Computed values

Zr2SnWS6Se2 (Cm) by DFT-LDA (remark: doubtful: it includes the strain energy of another functional's geometry) => ZrSnS3Se–ZrWS3Se mixing energy (Pm endmembers as reference) 9.897 meV/atom